Computed values

Formula, Space group, Theory, Result
SbNS2F6, "C2/m, no. 12", r²SCAN+D4, mass per unit volume 3.18 g/cm3
Sc3ZrC3, "R3c, no. 161", r²SCAN+rVV10, mass per unit volume 4.66 g/cm3; energy above the convex hull of competing phases 141 meV per atom; cohesive energy of the solid 6.58 eV per atom; total density of states (TDOS) at EF 0.59 per eV per atom